Computed values

At the DFT-r2SCAN level, Y₆P₃Se₂S (space group C2/m) shows an Im ε_inter at ħω = 3 eV of 5.0 and an Im ε_inter at ħω = 5 eV of 7.6.